Simulation summary

- monoclinic (P21/c) HfO2 with Ti on 6.25% of the cation sites, clamped to the polar phase's (111) plane at 0% biaxial strain, in its own lowest orientation, one quasi-random Hf30Ti2O64 cell: r²SCAN+rVV10 (remark: the monoclinic phase is strongly distorted) mean Born effective charge of Ti 5.23 e, mean Born effective charge of Hf 5.23 e, mean Born effective charge of O -2.61 e